formula, space group, system, method, remark, result
Cu₂Al₃, P3̄m1, "freestanding 0.86-nm-diameter nanowire oriented along the [0001] direction, 20 atoms per unit cell, composition Al₁₂Cu₈", PBEsol on rescaled r2SCAN geometries, this method missed its lab check on elements' work functions, workfunction ϕ 4.59 eV
amorphous indium zinc oxide with an atomic In:Zn ratio of 5:1, -, "In atom (bonded to 5 O; 3.76 Å from the defect) at an O vacancy holding one H (charge -1; as H on metal; the missing O was bonded to 4 In; nearest metals In at 1.9 Å, In at 2.0 Å, In at 2.3 Å, In at 2.9 Å and Zn at 3.7 Å)", HSE06 on r2SCAN geometries, "such values missed their lab check, which had only other elements; a learned potential made the glass; it may ionize in a larger cell; metals trap two of the electrons, and in HSE06 such forms are almost never as stable as charge +1", C_Q (e²qQ/h) of ¹¹⁵In 249 MHz
"bare CoSi2(111), ending in a Si-Co-Si trilayer", -, "Cl atom (in Cl2MoO; bonded to Mo, and to Si of the surface) of reacted MoOCl4 (split into Cl2MoO (on Co and Si), Cl (on Si) and Cl (on Co and Si)), coverage 0.91 per nm²", RPBE ΔSCF on r2SCAN+rVV10 geometries, not checked against measurements; other products may be lower, ΔBE(Cl 2p3/2) vs. Cl bonded to Mo in MoOCl₄(g) (adsorbate-free surface work function Φ added) -2.18 eV
4H-SiC, P63mc, "interstitial N next to interstitial N, 4H polytype, charge -2, on the C site with 4 Si at 1.88 to 1.90 Å, atom: N with 1 C at 1.44 Å and 3 Si at 1.81 to 1.85 Å, part of the defect", r2SCAN ΔSCF, such values missed their lab check, "ΔEB(N 1s) relative to N_C (q = +1) -4.29 eV; initial-state component of the N 1s XPS chemical shift, referenced to nitrogen substituting for carbon in the +1 charge state -4.55 eV; final-state contribution to the N 1s core-level shift relative to N on the C site in charge state +1 0.26 eV"
hydroxylated w-ZnO(0001) with a bridging OH coverage of 5.6 nm⁻², -, "C atom (in C4H13N2OSn; bonded to 3 H and N; one of 4 alike) of the adsorbed product of the step O-Sn(NMe2)3* + H2O → O-Sn(NMe2)2(OH)* + HNMe2 (earlier: Sn(NMe2)4 binds at O-H and loses NMe2 as HNMe2), surface concentration Γ = 0.92 nm⁻²", r2SCAN ΔSCF on r2SCAN+rVV10 geometries, "its lab check passed, but had no case like this; the slab has an unscreened polarization field; the slab's own field lowers the top's lines by roughly 0.2 eV against the substrate's; the product may have lower forms", "C 1s binding energy (referenced to the vacuum level of the adsorbate-free surface, calibrated to one measured line) 288.73 eV"
hexagonal La2O3, P-3m1, "C on O's site, charge 0, spin 1, on the O site with 6 La at a mean 2.73 Å, about C2h symmetry, nucleus: C with 6 La at 2.79 to 2.80 Å and 6 O at 3.13 to 3.20 Å, part of the defect and with the most spin", HSE, -, isotropic ¹³C hyperfine coupling constant 10.7 MHz; b(¹³C) (where A∥ = a + 2b) -30.8 MHz; site spin magnetisation (Voronoi-cell integration) 1.612 electrons; integrated s spin density inside the atomic PAW sphere 0.029 electrons; local p-channel spin population (PAW-sphere projection) 0.707 electrons
β-Si₃N₄, -, "Mg_Si-Si_N pair, N site with 3 Si ligands, mean bond length 1.73 Å, net spin moment 0 μB when the charge is +1 and 1 μB when it is 0", DD-r2SCAN, such values missed their lab check, "photon energy of vertical emission on electron capture at charge +1, if radiative 2.43 eV; optical ionization energy (vertical) for electron detrapping from charge 0 4.45 eV; vertical transition energy for radiative hole capture, initial charge state 0 2.50 eV; E_opt (vertical), hole photoionization to the valence band from charge +1 4.52 eV"
gas-phase abstraction Co(EtCp)2 + H → Co(cyclo[C(CHCH3)CHCHCHCH])(EtCp) + H2, -, -, ωB97X-D3(BJ), -, "internuclear separation of the reacting C–H bond in the first reactant 1.10 Å; Mayer bond index for the C-H bond that reacts in the first reactant 0.94; q(Co) (Hirshfeld, reactant 1) 0.11 e; q(C) at the reaction center of reactant 1 (Hirshfeld) -0.07 e"